DFT results

Q: What does r2SCAN meta-GGA give for W2Si3O12 (C2/c) (window: 770 1250)?
A: The Raman shift of the strongest line from 770 to 1250 cm⁻¹ is 888 1/cm, the Raman scattering efficiency of the strongest peak in the 770–1250 cm⁻¹ range is 181.3 10⁻⁹ per cm and steradian, the total Raman dS/dΩ (non-LO modes, 770–1250 cm⁻¹) is 489.2 10⁻⁹ per cm and steradian, the integrated intensity of the strongest Raman peak between 770 and 1250 cm⁻¹ relative to the whole spectrum is 22 % and the highest zone-centre vibrational wavenumber excluding the longitudinal-optical (LO) shift is 1178 1/cm.